| crystal | symmetry | case | method | remark | result |
|---|---|---|---|---|---|
| InHgTeI | P3m1 | - | MACE-MPA-0+D3(BJ) (machine-learned potential) | - | elastic constant C44 8.62 GPa; Poisson's ratio (Voigt–Reuss–Hill average) 0.273 |
| Hg₈SeTe₇ | R3m | - | MACE-MPA-0 (machine-learned potential) | - | elastic constant C44 12.31 GPa; Poisson's ratio (Voigt–Reuss–Hill average) 0.331; polycrystalline longitudinal sound velocity 2.774 km s⁻¹; transverse wave speed c_T in a polycrystalline solid 1.393 km s⁻¹; θ_D^el 140.4 K |
| Zr2PdCu | P4/mmm | - | PET-OMAD-S (machine-learned potential) | - | elastic constant C44 42.63 GPa; Poisson's ratio (Voigt–Reuss–Hill average) 0.431; polycrystalline longitudinal sound velocity 4.241 km s⁻¹; transverse wave speed c_T in a polycrystalline solid 1.474 km s⁻¹; θ_D^el 192.7 K |
| ScMg₂N | R-3m | constrained to the Mg₂InN lattice | DFT-LDA | - | elastic constant C44 22.78 GPa; Poisson's ratio (Voigt–Reuss–Hill average) 0.318; polycrystalline longitudinal sound velocity 6.575 km s⁻¹; transverse wave speed c_T in a polycrystalline solid 3.400 km s⁻¹; θ_D^el 445.8 K |
| Sn₂CrO₆ | P4₂/mnm | - | PET-OMat-S (machine-learned potential) | - | elastic constant C44 60.04 GPa; Poisson's ratio (Voigt–Reuss–Hill average) 0.354 |
| Ni₂Co₃Ru₂ | R3m | - | SevenNet-0 (machine-learned potential) | not the ground state | elastic constant C44 36.86 GPa; Poisson's ratio (Voigt–Reuss–Hill average) 0.403; polycrystalline longitudinal sound velocity 5.325 km s⁻¹; transverse wave speed c_T in a polycrystalline solid 2.146 km s⁻¹; θ_D^el 316.1 K |
| CuKF₆ | R-3 | - | GGA-PBEsol | - | elastic constant C44 4.80 GPa; polycrystalline longitudinal sound velocity 2.629 km s⁻¹; transverse wave speed c_T in a polycrystalline solid 1.249 km s⁻¹; θ_D^el 174.2 K |
| Cu₆YLaCa | P6/mmm | - | PET-OMat-S (machine-learned potential) | - | elastic constant C44 21.94 GPa; Poisson's ratio (Voigt–Reuss–Hill average) 0.364; polycrystalline longitudinal sound velocity 3.827 km s⁻¹; transverse wave speed c_T in a polycrystalline solid 1.767 km s⁻¹; θ_D^el 220.0 K |
| AlInNb₄C₂ | P-6m2 | - | PET-OMat-S (machine-learned potential) | - | elastic constant C44 113.7 GPa; Poisson's ratio (Voigt–Reuss–Hill average) 0.239; polycrystalline longitudinal sound velocity 6.281 km s⁻¹; transverse wave speed c_T in a polycrystalline solid 3.680 km s⁻¹; θ_D^el 487.6 K |
| Cu₅AuPt₄ | P4/mmm | - | EAM (force field) | - | elastic constant C44 75.19 GPa; Poisson's ratio (Voigt–Reuss–Hill average) 0.372; polycrystalline longitudinal sound velocity 3.853 km s⁻¹; transverse wave speed c_T in a polycrystalline solid 1.739 km s⁻¹; θ_D^el 247.6 K |
| RhLuLiSb | F-43m | constrained to the LiScRhSb lattice | r²SCAN | - | elastic constant C44 92.12 GPa; Poisson's ratio (Voigt–Reuss–Hill average) 0.289; polycrystalline longitudinal sound velocity 4.795 km s⁻¹; transverse wave speed c_T in a polycrystalline solid 2.614 km s⁻¹; θ_D^el 341.4 K |
| Pt₂VSSe₅ | P3m1 | - | r²SCAN+rVV10 | - | elastic constant C44 13.67 GPa; largest local spin magnetic moment μ_spin 1.616 μ_B |
| AlCu₂Au | P4/mmm | - | EAM (force field) | - | elastic constant C44 52.45 GPa; Poisson's ratio (Voigt–Reuss–Hill average) 0.364; polycrystalline longitudinal sound velocity 3.981 km s⁻¹; transverse wave speed c_T in a polycrystalline solid 1.843 km s⁻¹; θ_D^el 253.2 K |
| Mg2CdZn2Te5 | I-4m2 | - | PET-MAD-S 1.6 (machine-learned potential) | - | elastic constant C44 22.50 GPa; Poisson's ratio (Voigt–Reuss–Hill average) 0.314; polycrystalline longitudinal sound velocity 3.592 km s⁻¹; transverse wave speed c_T in a polycrystalline solid 1.871 km s⁻¹; θ_D^el 196.7 K |
| FeCo5Pd | R3m | - | EAM (force field) | - | elastic constant C44 50.47 GPa; Poisson's ratio (Voigt–Reuss–Hill average) 0.353; polycrystalline longitudinal sound velocity 5.129 km s⁻¹; transverse wave speed c_T in a polycrystalline solid 2.442 km s⁻¹; θ_D^el 358.7 K |
| Ni3Ag2Cu2 | I4mm | - | SevenNet-l3i5 (machine-learned potential) | - | elastic constant C44 65.58 GPa; Poisson's ratio (Voigt–Reuss–Hill average) 0.349; polycrystalline longitudinal sound velocity 4.631 km s⁻¹; transverse wave speed c_T in a polycrystalline solid 2.229 km s⁻¹; θ_D^el 315.1 K |